Calculated properties

Within PBEsol, trigonal PbMgSeTe (P3m1) (on the lattice of PbCdSeTe) is found to have a hole mass (harmonic mean over directions) of 0.468 m_e.